formula	space group	case	functional	remark	result
NbPtS4	-	sheet	PBEsol	doubtful: the average over energy may be far from the value at the Fermi level itself, and can even change the other way	DOS near EF (about ±0.2 eV) 0.582 states/eV per atom
TaNbN	Cm	+1.6% isotropic strain within the (001) plane	PBEsol	-	DOS near EF (about ±0.2 eV) 0.387 states/eV per atom; strain energy per atom 8.738 meV per atom; mean in-plane stress (negative in compression) 7.020 GPa
Li2Be2CTe	P4mm	at 5 GPa	PBE	-	DOS near EF (about ±0.2 eV) 0.166 states/eV per atom
Sr2HfTaO6	I4/m	-	PBEsol	-	DOS near EF (about ±0.2 eV) 0.211 states/eV per atom
Ru3Pt	P-6m2	-1.5% (0001) biaxial strain, out-of-plane dimension fixed	PBEsol	-	DOS near EF (about ±0.2 eV) 1.010 states/eV per atom; strain energy per atom 16.27 meV per atom; mean in-plane stress (negative in compression) -12.82 GPa
CaPd2P2	I4/mmm	+3% (001) biaxial strain, out-of-plane dimension fixed	PBE	-	DOS near EF (about ±0.2 eV) 0.367 states/eV per atom
SnSi7	P3m1	-2% biaxial strain in the (0001) plane	GFN1-xTB (tight binding)	-	DOS near EF (about ±0.2 eV) 0.132 states/eV per atom; strain energy per atom 9.852 meV per atom; mean in-plane stress (negative in compression) -3.216 GPa
La2PdCoSi4	Amm2	at 8 GPa	PBE	-	DOS near EF (about ±0.2 eV) 0.351 states/eV per atom